First-principles data

Formula; Space group; Method; Result
ScCoNiAl; F-43m; r²SCAN+SOC; "μ_orb of Co (spins ∥ c) 0.043 μ_B; μ_orb of Ni (spins ∥ c) 0.017 μ_B; mL(Co) with spins along the a direction 0.044 μ_B; mL(Ni) with spins along the a direction 0.006 μ_B"
BaEuCu2Se2F2; P4mm; r2SCAN; "hull distance 30 meV per atom; cohesive energy of the solid 4.57 eV per atom; calculated density 6.67 g/cc"
Ca2ScPt4Ge3; P-4m2; r2SCAN; "400–700 nm absorption cross section per volume of a sphere in water in the small-particle limit 19 μm²/μm³; 700–1350 nm absorption cross section per volume of a sphere in water in the small-particle limit 8.6 μm²/μm³"
MgTlSb; Pnma; r²SCAN+rVV10; "hole effective mass along the b axis 0.40 mₑ; hole effective mass along [100] 0.60 mₑ; effective hole mass along the crystallographic c axis 1.3 mₑ"
Ce4SiBr6; Pbam; r²SCAN+U; "Br 4p PDOS per atom integrated over occupied states 5.3; centre of gravity of the occupied Br 4p states with respect to the Fermi energy -4.88 eV"
SrCaCuGa; Amm2; r2SCAN; "EFG tensor eigenvalue Vzz for Ga -2.65 ×10²¹ V/m²; asymmetry parameter of the electric field gradient at Ga 0.74; abs(CQ) for Ga 11.0 MHz; highest ν_NQR(Ga) 5.96 MHz"
TiBi4; Ibam; r²SCAN+rVV10; minimum titanium–bismuth bond distance d_min 2.91 angstrom
Sr2Mg6IrPt; Fm-3m; r2SCAN; "⟨q_Bader⟩(Sr) 1.28 e; ⟨q_Bader⟩(Mg) 1.26 e; ⟨q_Bader⟩(Ir) -5.29 e; ⟨q_Bader⟩(Pt) -4.82 e"